PBEsol gives Ce1 Ni3 Pd1 Pt1 in Imma, No. 74 a net magnetization of 0.0 μB/atom. PET-OMat-S (machine-learned potential) gives Hf1 S6 Ti1 V1 in P312, No. 149 (remark: doubtful: it includes the strain energy of another functional's geometry) a formation energy per atom of -1.2 eV per atom.